First-principles data

MgO in Fm-3m, Pb on Mg's site, charge +1, spin 1/2, about Oh symmetry, nucleus: Pb with 6 O at 2.24 Å, part of the defect and with the most spin | r2SCAN on HSE06 geometries | N↑ − N↓ in the atom's Voronoi cell 0.282 electrons
amorphous GaZnO_x (Ga/Zn = 2/1), O atom (bonded to 2 Ga and 1 Zn; 3.56 Å from the defect) at interstitial H (charge -1; as a hydroxyl; nearest metals Ga at 2.4 Å, Zn at 2.4 Å, Zn at 2.5 Å, Ga at 3.0 Å and Ga at 3.4 Å) | LAK on r2SCAN geometries (remark: such values missed their lab check; a learned potential made the glass; metals trap two of the electrons; includes a lasting rearrangement of the glass) | electric quadrupole coupling constant C_Q of the O-17 nucleus 3.62 MHz
sapphire (aluminum oxide), Co$_{\mathrm{i}}$, charge +1, spin 1, about S6 symmetry, nucleus: Al with 6 O at 1.83 to 2.03 Å, 2.81 Å from the atom with the most spin, mean of 6 alike | DD-PBE0 on HSE06 geometries (remark: the isotropic part lacks core polarization) | a$_{iso}$(²⁷Al) -0.69 MHz | ²⁷Al anisotropic hyperfine constant b (A∥ = a + 2b) 0.86 MHz
ferroelectric o-phase (Pca21) Hf$_{0.5}$Zr$_{0.5}$O$_2$ (001) layer between two grounded Mo (110) contacts, 8 cation planes thick, ordered alloy, bcc Mo strained to fit the film, abrupt single-domain model, polarization counted from cubic fluorite, with Ti in place of all the outermost cations at its top interface, at the top electrode | r2SCAN+rVV10 (remark: this method missed its lab check; includes any change in the interface's bonding) | change in electron Schottky barrier height on polarization reversal (P away from minus toward the electrode) -0.99 eV | effective charge-screening length l$_{eff}$ -0.074 Å
OH-terminated 4H-SiC(0001), one OH per outermost Si atom, ordered monolayer of the silanetriol C2H8O3Si (O-H* + R-Si(OH)3 → O-Si(OH)2R* + H2O, R = ethyl), 3.49 molecules per square nanometre, with 2 in the computational cell | rev-vdW-DF2 (remark: this kind of calculation missed its lab check; on the hexagonally stacked one of this polytype's two terraces; such changes were mostly too negative; the silanes aren't cross-linked; the uncoated slab has two close forms, which differ in work function) | ΔWF upon coating (vacuum-level offset, band bending not included) 0.51 eV
Re_4 adsorbed on TMS-functionalized α-cristobalite SiO$_2$(101) (2.4 O-TMS and 2.4 OH groups per nm²), lowest-lying isomer found, unreacted with the support | rev-vdW-DF2 (remark: the same calculation in r2SCAN+rVV10 missed its lab check; an atom lies within the surface; may include a change of the surface itself; rests on an intact structure that is metastable against reacting with the surface) | average adatom–adatom binding energy per atom of the cluster, isolated-adatom reference (positive = attractive) 3.59 eV
gaseous SiH3(NMe2), name: (dimethylamino)silane | binary-encounter-Bethe (BEB) theory on Hartree-Fock orbitals with an ωB97M-V threshold (remark: this method missed its lab check) | peak electron-impact TICS 11.9 Å²
o-Hf$_{0.5}$Zr$_{0.5}$O$_2$(100) on a-SiO$_2$, Zr atom (bonded to 6 O at 2.10 to 2.30 Å and 1 Cl at 2.42 Å; bonded to the added Cl; 1.7 Å into the orthorhombic Hf0.5Zr0.5O2 from the interface) at an O vacancy with added Cl (charge 0; spin moment 1 μB; 0.6 Å into the orthorhombic Hf0.5Zr0.5O2 from the interface) in a stack | HSE06 ΔSCF (remark: atoms' shifts narrowly missed their lab check; one small model of the interface; the alloy is an ordered stand-in; the mean of any spin-split line) | Zr 3d BE shift with respect to the mean line of pristine o-Hf$_{0.5}$Zr$_{0.5}$O$_2$ -2.07 eV
Si(111)-(2×2) with adatoms and rest atoms, originally bare, with an adsorbed HBr density of 3.9 nm⁻², removal of one surface atom as SiBr4(g), periodic surface cell, 1.53 nm² in area | rev-vdW-DF2//r2SCAN+rVV10 (remark: not checked against measurements; a rebuilt layer, which a real surface needn't reach; an upper bound) | removal energy of the most easily removed site found, with surface species providing any ligands 4.43 eV
scission of surface-bound CNH$_2$ into surface-bound NH$_2$ and a carbon adatom on the Si/Ti termination of Ti$_5$Si$_3$(0001) | harmonic transition-state theory on r2SCAN+rVV10//rev-vdW-DF2 (remark: the same calculation in rev-vdW-DF2 missed its lab check on barriers; run without spin, with rev-vdW-DF2's change with spin added; the program warned about an electronic state; a lower path, on which other bonds change too, may exist) | log10(k$_1$/s⁻¹), forward step, T = 200 °C 0.8 | log10(k$_1$/s⁻¹), forward step, T = 300 °C 3.1 | log10(k$_1$/s⁻¹), forward step, T = 400 °C 4.7
Ta$_4$N$_3$ in I4/mmm, F$_{\mathrm{i}}$, lowest-energy site, F coordinated by 5 Ta and 3 N | r²SCAN (remark: rough, from a coarse k-mesh) | Ω$_{rel}$ 6.6 Å3
monoclinic ZrO2 in P21/c, Cl on O's site next to Sc on Zr's site, charge -1, spin 1/2, on the O site with 3 Zr at a mean 2.09 Å, about C1 symmetry, nucleus: O with 4 Zr at 2.11 to 2.30 Å, 2.11 Å from the atom with the most spin | r2SCAN on HSE06 geometries | eQV_zz/h at the ¹⁷O nucleus -0.34 MHz | N↑ − N↓ in the atom's Voronoi cell 0.068 electrons
monoclinic gallium(III) oxide, Mo$_{\mathrm{Ga}}$, on Ga bonded to 6 O at 2.00 Å on average, magnetization 0 μB per cell at charge +3 and 1 μB per cell at charge +2, not the lowest-energy form at charge +3 | HSE | (+3/+2) CTL above the VBM 1.14 eV | (+3/+2) CTL below the CBM 3.07 eV
Zn$_2$SiO$_4$ in non-crystalline form, reaction Zn-O + HF → Zn-F + H-O of one molecule with one Zn-O bond, reaction product at a typical 2.05 Å bond, attacked Zn 4-fold coordinated by O, leaving O bound to 1 Si and 2 Zn at 104° and 116° to the bond | r2SCAN+rVV10 (remark: a learned potential made the glass; other bonds change too) | leaving-group distance d(Zn–O_lg) at the attacked Zn 2.60 Å | Zn(attacked)–F(molecule) distance 1.95 Å | r(F_mol···H_transferred) 2.08 Å | O···H distance (leaving atom to transferred atom) 1.02 Å
cation-codoped polar orthorhombic HfO$_2$ containing Sc (12.5% of cation sites) and W (6.25% of cation sites), zero stress, single Hf$_{26}$Sc$_4$W$_2$O$_{64}$ SQS cell, homogeneous polarization switching with polar and spacer layers interchanged | r2SCAN+rVV10 (remark: not checked against measurements; another path to the same state is lower) | switching barrier E$_b$ 57.5 meV per formula unit
interstitial N at the coincidence interface of tetragonal MoSi2(110) with N-terminated WC-type TaN(0001), A = 0.71 nm² per solute, coincidence lattice of 4:9 surface meshes, azimuthal rotation 0.1°, TaN strained by 2.8% and 2.5% | RPBE (remark: the same calculation in r2SCAN missed its lab check; an idealized interface, with no sites tried inside the TaN; the fracture surfaces are metastable) | Rice-Wang change in cleavage work per impurity atom (negative when embrittling), impurity left on the MoSi$_2$ side of the cleaved interface -1.48 eV
cubic indium(III) oxide, Mg$_{\mathrm{In}}$-Sn$_{\mathrm{In}}$ associate, charge-state-specific ground-state geometry | HSE (remark: the supercell may bias an open shell's anisotropy; not checked against measurements) | formation energy change ΔE$_{form}$ at the VBM for defect charge +1 and a -1.5% hydrostatic change in cell volume -100 meV | formation energy change ΔE$_{form}$ at the VBM for defect charge +1 and a +1.5% hydrostatic change in cell volume 88 meV | change in defect formation energy at -2% biaxial strain in the (001) plane, most favorable orientation, charge state +1, Fermi level at the VBM -220 meV | change in defect formation energy at +2% biaxial strain in the (001) plane, most favorable orientation, charge state +1, Fermi level at the VBM 102 meV | strain-induced shift in formation energy for the lowest-energy defect orientation, uniaxial stress along [110], -1% strain, q = +1, E$_F$ = E$_{VBM}$ -65 meV | strain-induced shift in formation energy for the lowest-energy defect orientation, uniaxial stress along [110], +1% strain, q = +1, E$_F$ = E$_{VBM}$ -4 meV
ZrSiO$_4$ (zirconium silicate) in I4$_1$/amd, Ru$_{\mathrm{i}}$ | DD-RSH-CAM (remark: a lower state may be missing; less sure for a partly filled d or f shell; this method missed its lab check) | (+1/0) CTL above the VBM 5.53 eV | (+1/0) CTL below the CBM 2.47 eV | (0/−2) CTL above the VBM 6.30 eV | (0/−2) CTL below the CBM 1.70 eV
HCHO* → CH$_2$* + O* on ethylbenzene-precovered Mo(110) (1.7 molecules/nm²), 1.75 nm² cell, PhEt: ethylbenzene | RPBE//rev-vdW-DF2 (remark: the search may have missed a lower arrangement of the layer) | activation energy from the adsorbed reactant 0.61 eV | reverse barrier height, E$_b$,rev, from products at infinite separation on the surface 2.18 eV
OH-covered monoclinic HfO$_2$($\bar{1}$11) (2.3 terminal OH nm⁻², 2.3 bridging OH nm⁻²), gain peak (mostly the O-H stretch of hydrogen-bonded OH bonded to two Hf; the highest in wavenumber of 3 such) in the infrared difference spectrum (after less before, reacting groups only, field normal to the surface, 20 cm-1 line width) of the step O-H* + TaCl5 → O-TaCl4* + HCl, computational cell 1.3 nm² in area | r2SCAN+rVV10 (remark: not checked against measurements; the product may have lower forms) | IR intensity gained per cell (single-line equivalent at equal height) 260 km/mol
aqueous Si-Ge scission with the HF/H$_3$O⁺ pair as the etchant (SiH(OH)$_2$-GeH$_3$ cluster for SiGe), with 3 extra water molecules treated explicitly, 1 mol L⁻¹ preassembled etchant, via an associative pathway | B3LYP-D4/C-PCM (remark: this method missed its lab check; ωB97M-V's barriers for Ge and SiGe are far above those from measured etch rates) | Gibbs free energy rise ΔG (25 °C, between the two barrier-defining points of ωB97M-V) 86.8 kJ/mol
interstitial H near the interface of SiO2 on the polar faces of 4H-SiC (model 3), 0.1 Å into the amorphous SiO2 from interface 2, the C face, (000-1), of 4H-SiC against SiO2, bonded to 1 C at charge +1, bonded to 1 Si at charge -1 | TASK (remark: one site in one model; shallow levels aren't counted; its depth differs with its charge) | equilibrium charge state for E$_F$ = E$_{VBM}$ of 4H-SiC 1 e | stable charge state at the CBM of 4H-SiC -1 e
fluorinated monoclinic HfO2(-111), with 18.3 F per nm², reaction Hf(N2H4)* + 4 F* → Hf vacancy + HfF4(N2H4)(g) at a top Hf atom (originally bonded to 6 F; already out on the surface, 6.3 Å from its lattice site), in a rebuilt form of the surface, 1.31 nm² cell | r2SCAN+rVV10 (remark: not checked against measurements; the surface has many rebuilt forms, and lower ones may exist; the surface is metastable, as it has a lower form) | energy change on desorption of the etch product 3.10 eV
Ge(110), with one H on each top Ge atom, etch step (*Ge)(*GeH)2GeH → the surface without it + GeH2(g) (GeH2 leaving, with its neighbour's H), 1.36 nm² cell | r2SCAN+rVV10 (remark: the saddle covers only part of the step) | Ge-H distance at the transition state (a bond that the reaction forms) 1.69 Å | germanium–hydrogen separation in the transition state for the bond that breaks 2.37 Å | Ge-Ge distance at the transition state (a bond that the reaction breaks, shortest of 3) 2.35 Å | Ge-Ge distance at the transition state (a bond that the reaction breaks, longest of 3) 2.88 Å | TS imaginary frequency (lower bound) 554 cm⁻¹